Calculated properties

A surface Si atom (bonded to 4 Ni and Si, and to Cl and Mo of the adsorbate; level with the adsorbate-free surface's top heavy atom) beside intact adsorbed MoCl5 on bare NiSi(010), in the setting Pnma, whose b is the shortest axis (coverage 0.89 per nm²) was studied in PBEsol ΔSCF on r2SCAN+rVV10 geometries (remark: its lab check passed, but had no case like this; the thin slab distorts; the surface is metastable, as it has a lower form; partly dissociated, with a bond stretched by over 18%; at best metastable, as a reacted form is lower), where its BE(Si 2p3/2) relative to the Fermi edge with single-line experimental calibration equals 100.18 eV and its Si 2p3/2 binding energy shift relative to the substrate peak equals 0.41 eV.
A Si atom (in H6NSi2; bonded to 3 H and N; one of 2 alike) of reacted trisilylamine (split into H6NSi2 (on Si) and SiH3 (on O)) on dehydrated amorphous SiO2 with strained, exposed Si sites and 1.4 free OH/nm² (surface coverage 0.69 nm⁻²) was studied in r2SCAN ΔSCF on r2SCAN+rVV10 geometries (remark: its lab check passed, but had no case like this; one small patch, and a learned potential made the glass; the surface is metastable, as it has a lower form; other products may be lower), where its E_B(Si 2p3/2) (adsorbate-free surface E_vac = 0, calibrated to one experimental line) equals 106.93 eV, its Si 2p3/2 binding energy shift relative to the substrate peak equals -1.88 eV, its ΔBE_initial(Si 2p3/2) vs. substrate peak equals -1.74 eV and its core-hole screening contribution to the Si 2p3/2 BE shift relative to the substrate signal equals -0.14 eV.
Within HSE06 ΔSCF on r2SCAN+rVV10 geometries, a surface Si atom (bonded to 3 Si, and to Ga of the adsorbate; 0.2 Å below the adsorbate-free surface's top heavy atom) beside reacted GaMe3 (split into C2H6Ga (on Si) and CH3 (on Si)) on unpassivated silicon (100) in the p(2×2) tilted-dimer structure (surface coverage 0.85 nm⁻²) (remark: its lab check passed, but had no case like this; other products may be lower) is found to have an E_B(Si 2p3/2) (adsorbate-free surface E_vac = 0, calibrated to one experimental line) of 104.23 eV and a Si 2p3/2 binding energy shift relative to the substrate peak of -0.06 eV.
A Si atom (bonded to 4 O, and to Co of the surface) of intact adsorbed Si(OEt)4 on bare CoSi2(111) slab whose topmost trilayer is Si–Co–Si (surface coverage 0.91 nm⁻²) was studied in r2SCAN ΔSCF on r2SCAN+rVV10 geometries (remark: its lab check passed, but had no case like this), where its BE(Si 2p3/2) relative to the Fermi edge with single-line experimental calibration equals 102.34 eV, its Si 2p3/2 binding energy shift relative to the substrate peak equals 2.95 eV, its ΔBE_initial(Si 2p3/2) vs. substrate peak equals 2.06 eV and its core-hole screening contribution to the Si 2p3/2 BE shift relative to the substrate signal equals 0.89 eV.